formula  symmetry  system  theory  remark  result
Y2Sc2CSb2  I4/mmm  germanium dopant on an antimony site, 1 in 10  r2SCAN  -  DOS within ~0.4 eV of EF 0.690 states/eV per atom
Cd5Se2Te3  Imm2  (100) surface, 9.0 Å film  PET-OMat-S (machine-learned potential)  -  surface energy σ 0.20 J m-2
ordered Na0.5Li0.5TaS2  P-3m1  -  SevenNet-0 (machine-learned potential)  -  bulk modulus K 79 GPa
Mg5Pd4Ni  P4/mmm  (101) slab, 11.8 Å film  HISS  doubtful  work function 3.70 eV
La2Ti2SiO9  C2/m  V substituting for Ti (site 1 of 2), 1 in 4  PBEsol+SOC  -  maximum spin magnetic moment on a single atom 0.848 μ_B; largest magnitude of the atomic orbital moment μL 0.044 μ_B
α-OsP4  P21/c  (010) slab, 9.3 Å film  HSE06  -  surface energy σ 1.73 J m-2
SrAu5Zn  I-4m2  (100) slab, 10.7 Å film  r²SCAN-L  -  work function 4.40 eV
InNbO4  C2/m  -  MACE-MPA-0 (machine-learned potential)  -  enthalpy of formation -2.32 eV per atom